r²SCAN run on SnGe7 in Amm2, neutral Ge vacancy (site 5 of 5), 32-atom cell finished: density of states within about 0.4 eV of the Fermi level = 0.172 states/eV per atom
PET-OMat-S (machine-learned potential) run on Bi3Se4 in R-3m, two-dimensional (2D) nanosheet, 1 layer (remark: doubtful: it includes the strain energy of another functional's geometry) finished: formation energy = -0.30 eV/atom
PBE+D3(BJ) run on VPBr in P3m1 finished: formation energy = -0.42 eV/atom
GGA-PBE run on theta-Al2O3 finished: calculated band gap = 4.69 eV [lab value: band gap 7.4 eV (θ)]
r2SCAN+rVV10 run on SnBiSbTe4 in R3m finished: electron effective mass = 0.15 m_e
GGA-PBE run on ε-Ti2N in P42/mnm, neutral H interstitial, 24-atom cell finished: density of states within about 0.4 eV of the Fermi level = 0.494 states/eV per atom
GGA-PBE run on MoCr2Si6 in C222 finished: lattice constant a = 4.510 Å, lattice constant b = 7.765 Å, lattice constant c = 6.449 Å, density = 5.418 g/cm³, mean distance to the nearest neighbour = 2.485 Å, shortest distance between two atoms = 2.459 Å
GGA-PBEsol run on Ge9Si25P2 in Cm, close pair finished: calculated gap between filled and empty levels = 0.000 eV
LDA run on InAl4GaAs6 in P3m1 finished: electron effective mass = 0.08 m_e
GGA-PBEsol run on PbCdTe2 in R-3m, (11-20) face, 4.4 Å film finished: mean distance to the nearest neighbour = 2.824 Å, distance between the film's outermost nuclei = 2.446 Å, shortest distance between two atoms = 2.776 Å
GGA-PBEsol run on Zr2N in P4_2/mnm finished: density of states within about 0.4 eV of the Fermi level = 0.513 states/eV per atom
LAK run on Zr3TiO8 in I-42m, neutral H interstitial, 24-atom cell, from the pure elements (remark: doubtful: it includes the strain energy of another functional's geometry) finished: formation energy = 2.40 eV
GGA-PBE run on TaNbTiVSe8 in P-1 (remark: doubtful: it includes the strain energy of another functional's geometry) finished: energy of mixing from Nb2TiVSe8 and Ta2TiVSe8 in the C2/m structure = -0.286 meV/atom
LDA run on Fe3CoPdNi in Amm2 finished: density of states within about 0.2 eV of the Fermi level = 0.941 states/eV per atom, spin polarisation near the Fermi level = -27.52 %, largest spin moment on one atom = 2.648 μB
r2SCAN+D3(BJ) run on ZnCdS2 in P-4m2 finished: bulk modulus = 72 GPa
GGA-PBEsol run on ZnAl2 in P-3m1, (10-10) face, 7.3 Å film finished: mean distance to the nearest neighbour = 2.659 Å, distance between the film's outermost nuclei = 6.243 Å, shortest distance between two atoms = 2.648 Å